Crystal	Space group	Theory	Remark	ΔH_mix relative to Rb2Al2As2O (C2/m) and K2Al2As2O (C2/m) [meV per atom]
triclinic Al4Rb3KAs4O2	P1, #1	CAM-B3LYP	doubtful: it includes the strain energy of another functional's geometry	1.737